| Compound | Symmetry | Case | Method | Cubic anharmonicity of the forces at classical thermal amplitudes as a percentage of the harmonic term | Four-phonon percentage of the total scattering rate of heat-carrying phonons | Percentage of lattice thermal conductivity from wave-like tunnelling |
|---|---|---|---|---|---|---|
| Ba2 Mo3 O10 | C2/m | 300 K | r2SCAN+U | 16 | 21 | 40 |
| L12 titanium trialuminide | Pm-3m | 300 K | r2SCAN meta-GGA | 13 | 15 | 1 |